At the r2SCAN+rVV10 level, TlGdP2Se6 (space group P21) shows a 6s-projected electron count per Tl site in the occupied bands of 2.0, a Tl 6s-band center vs. VBM (occupied states) of -4.04 eV, a 6p-projected electron count per Tl site in the occupied bands of 1.0, a 5d-projected electron count per Gd site in the occupied bands of 1.8, a 4f-projected electron count per Gd site in the occupied bands of 7.1 and a Gd 4f-band center vs. VBM (occupied states) of -5.28 eV. At the r2SCAN level, Rh4PtAl5 (space group P4/mmm) shows a formation energy from the elements of -1.12 eV/atom. At the r2SCAN+rVV10 level, AlBr3 (space group C2/m) shows an in-plane me* of 0.98 m₀, an electron density-of-states effective mass of 1.5 m₀, a conduction-band effective DOS at 300 K of 4.6e+19 per cm³, an energy separation to the next conduction band of 0.53 eV, a hole effective mass mh* of 1.4 m₀ and an in-plane hole mass of 1.6 m₀. At the r2SCAN+U level, Ba₂BiMnO₆ (space group Fm3̄m) shows a volume per atom of 14.0 Å3/atom. According to r2SCAN, LaY₂Ga₄ (space group Immm) has an interband contribution to ε2 at 3 eV of 13 and an interband contribution to ε2 at 5 eV of 9.7. At the r2SCAN level, V₄Ru₅Ir (space group C2/m) shows a stiffness coefficient c46 of -19.4 GPa. According to r2SCAN + spin-orbit coupling, Ag₂SnSiS₄ (space group Pmn2₁) has a spin splitting of the valence band of 15 meV and a conduction-band spin splitting of 35 meV. According to r2SCAN, Mn₂Al₅ (space group P6₃/mmc) has a 3d-projected electron count per Mn site in the occupied bands of 6.0, a centroid of the occupied Mn 3d PDOS (EF = 0) of -2.22 eV, a 3p-projected electron count per Al site in the occupied bands of 2.2 and a centroid of the occupied Al 3p PDOS (EF = 0) of -4.08 eV.